Formula; Symmetry; Functional; Remark; Highest Γ-point phonon frequency [cm-1]
Co2ZnGe; P4/mmm; MACE-MPA-0 (machine-learned potential); without LO-TO splitting; 220
Co4Ga3Al; P4/mmm; r2SCAN meta-GGA; without LO-TO splitting; 380
MgZn2Al2; I4/mmm; PET-MAD-S 1.6 (machine-learned potential); without LO-TO splitting; 337
Ca2Pt2Ge; Fdd2; DFT (PBEsol); without LO-TO splitting; 257
NiSnBi; R-3m; SevenNet-l3i5 (machine-learned potential); without LO-TO splitting; 182
Au8In2Ge; Immm; PET-MAD-S 1.6 (machine-learned potential); without LO-TO splitting; 145
ScNbPt2Sn2; Pmn2_1; PET-OMat-S+D3(BJ) (machine-learned potential); without LO-TO splitting; 267
PtPd2Ag6; C2/m; DFT (PBEsol); without LO-TO splitting; 190